First-principles data

crystal	symmetry	case	method	remark	result
hexagonal cobalt	P63/mmc	[0001] step on the (10-10) surface, unreconstructed, terrace ending in a close pair of planes, one layer high, from the vicinal (3-1-20) surface with terraces 6.1 Å wide, second lowest-energy edge termination in PBEsol, whose least coordinated atom is Co with 5 neighbours, for the Co atom with 8 neighbours within 2.92 Å	PBEsol	-	outward displacement from the bulk position normal to the vicinal surface -0.10 Å; mean bond strain with respect to the bulk crystal -1.5 %; mean energy of the filled d states (EF set to zero) -2.11 eV; site-resolved magnetic moment 1.80 μ_B
hexagonal aluminum nitride	P63mc	(10-14) surface plane, wurtzite structure, 18.1 Å slab, relaxed in the 1×1 cell, cut between atomic planes 0.38 Å apart, with Al outermost on both sides, on one of the slab's two faces, for the N atom 0.37 Å below the outermost atom	r²SCAN	the clean faces are a reconstruction, which may need heat to form; may depend on the slab's thickness	vertical shift from the bulk lattice site (positive towards the vacuum) 0.00 Å; magnitude of the lateral shift from the unrelaxed bulk position 0.05 Å; Bader effective charge Q -2.34 e; minimum N-Al distance 1.812 Å; site-resolved magnetic moment 0.00 μ_B